Calculated properties

## ScPtCuIn (space group F-43m)
DFT-r2SCAN results
density of states within about 0.2 eV of the Fermi energy: 0.493 states/eV per atom
average Fermi velocity: 5.940 10⁵ m/s

## WMo2Ni (space group R-3m)
vdW-DF-cx results
density of states within about 0.2 eV of the Fermi energy: 0.941 states/eV per atom
average Fermi velocity: 4.263 10⁵ m/s